Computed values

Q: What does PBEsol on HSE06 geometries give for substitutional Be on the Si site next to substitutional P on the C site (Be_Si–P_C) in 4H-silicon carbide (4H polytype, charge 0, spin 1/2, on the hexagonal site of Si and the quasi-cubic site of C, about C1 symmetry, nucleus: C with 1 Be at 1.81 Å and 3 Si at 1.85 to 1.86 Å, 2.95 Å from the atom with the most spin)?
A: The isotropic ¹³C hyperfine coupling constant is 8.54 MHz, the anisotropic ¹³C HFC A_aniso (A∥ = A_iso + 2A_aniso) is 6.63 MHz and the ∫(ρ↑ − ρ↓) dV over the atom's Voronoi cell is 0.065 electrons.

Q: What does PBEsol on HSE06 geometries give for Mg on C's site next to a vacancy of C in C (space group Fd-3m) (charge -1, spin 3/2, about C2h symmetry, nucleus: C with 3 C at 1.50 to 1.51 Å and 1 Mg at 2.06 Å, 2.77 Å from the atom with the most spin, mean of 2 alike) (remark: the ground state is unsure; not a gapped ground state in this method)?
A: The isotropic ¹³C hyperfine coupling constant is 22.9 MHz, the anisotropic ¹³C HFC A_aniso (A∥ = A_iso + 2A_aniso) is 8.50 MHz and the ∫(ρ↑ − ρ↓) dV over the atom's Voronoi cell is 0.228 electrons.